First-principles data

At the harmonic transition-state theory on r2SCAN+rVV10//rev-vdW-DF2 level, the reaction Ru(tmm)(CO)3* → Ru(CH2C(CH)CH2)(CO)3* + H* on Ru(10-11) (tmm: trimethylenemethane) (remark: the same calculation in rev-vdW-DF2 missed its lab check on barriers) shows a lg(k_fwd/s⁻¹) at 200 °C of 8.6, a lg(k_fwd/s⁻¹) at 300 °C of 9.4, a lg(k_fwd/s⁻¹) at 400 °C of 10.0, a base-10 logarithm of the per-site reverse rate constant in s⁻¹ at 300 °C and unit coverages of 1.0 and a base-10 logarithm of the reactive sticking coefficient at 300 °C of 0.0. At the optB88-vdW//rev-vdW-DF2 level, the reaction CCHCHCHCHC* → CHCHCHC* + CHC* on Ru/Si-terminated CsCl-type RuSi(110) (remark: the same calculation in rev-vdW-DF2 missed its lab check) shows a reaction barrier measured from the adsorbed reactant of 1.28 eV.